amorphous HfSiO4, reaction Si-O + H2S → Si-SH + H-O of one molecule with one Si-O bond, at one 1.66 Å bond picked as typical, with the attacked Si bonded to 4 O, and the leaving O to 1 Si and 2 Hf at angles of 100° and 101° to the bond, at the transition state by r2SCAN+rVV10 (remark: a learned potential made the glass; leaves out any barrier to the bond's final parting; a higher saddle may lie on the way) => net charge on the attacked Si by Bader partitioning 3.14 e, leaving O Bader charge -1.43 e, q_Bader(S of the molecule) -0.49 e, Bader charge on the transferred H atom 0.57 e